At the r2SCAN meta-GGA level, an O atom (bonded to 4 Zn; 3.47 Å from the defect) at an O vacancy (charge 0; the missing O was bonded to 1 In and 3 Zn; nearest metals In at 1.5 Å, Zn at 1.9 Å, Zn at 2.2 Å, Zn at 2.9 Å and Zn at 3.3 Å) in amorphous oxide of In and Zn in the atomic ratio 1:1 (remark: not checked against measurements; a learned potential made the glass; with the core hole its sign may differ) shows an O 1s XPS binding energy shift (initial-state approximation) referenced to the mean of all O sites in the defect-free film of -0.05 eV and an O 1s BE shift (initial state only, same atom, defective minus pristine) of 0.02 eV.
At the r2SCAN meta-GGA level, an O atom (bonded to 1 In and 2 Ga; 2.80 Å from the defect) at interstitial H (charge -1; as a hydroxyl; nearest metals Ga at 2.3 Å, Ga at 2.4 Å, In at 2.8 Å, In at 3.0 Å and In at 3.1 Å) in amorphous oxide of In and Ga in the atomic ratio 3:1 (remark: such values missed their lab check; a learned potential made the glass; it may ionize in a larger cell; metals trap two of the electrons, and in HSE06 such forms are almost never as stable as charge +1) shows an oxygen-17 quadrupolar coupling C_Q of -4.16 MHz and an electric field gradient asymmetry parameter of 0.24.
According to r2SCAN meta-GGA, Si on Al's site next to Zr on Al's site in α-Al2O3 [R-3c] (in its lowest form at each charge) (remark: the pair may not be bound; its two charges lie on unlike sites or axes; not checked against measurements) has an E(0/2+) - E$_{VBM}$ of 4.61 eV, a pressure coefficient of the (+2/0) transition level relative to the valence band maximum of 26 meV/GPa and a d(E$_{C}$ − E$_{T}$)/dp, +2/0 level of 23 meV/GPa.
At the DFT (PBEsol) level, layered hexagonal (held flat) AlN with Mg on 12.5% of the cation sites and Zr on 12.5% of the cation sites, with the dopants filling whole columns along c (supercell of Al$_{36}$Mg$_{6}$Zr$_{6}$N$_{48}$, σ$_{ij}$ = 0 for all components) (remark: not checked against measurements) shows an a-axis lattice constant of 3.378 Å and a c-axis lattice constant of 4.308 Å.